Computed values

| Compound | Case | Theory | Remark | Ti 2p3/2 binding energy shift relative to the substrate peak [eV] |
|---|---|---|---|---|
| (111) face of TiN with a full O adlayer, one-third H-capped, occupying the positions of the missing next N layer | surface Ti atom (bonded to 3 O, and to 2 O of the adsorbate; 0.6 Å above the adsorbate-free surface's top heavy atom) beside reacted O2 (turned into HO2 (with H from the slab, on Ti)), adsorption density 1.08 nm⁻² | PBEsol ΔSCF on r²SCAN+rVV10 geometries | its lab check passed, but had no case like this; an idealized termination; other products may be lower | 1.05 |